{"formula": "NaCaBe2(BO3)2F", "sg": "Cc", "xc": "r2SCAN shifted to the HSE06 gap", "refractive index n (λ → ∞)": 1.58, "clamped-ion dielectric permittivity ε(∞)": 2.50, "optical constant n at 589 nm": 1.59, "Δn(λ → ∞)": 0.043, "double refraction for 589 nm light": 0.045, "Abbe number": 79}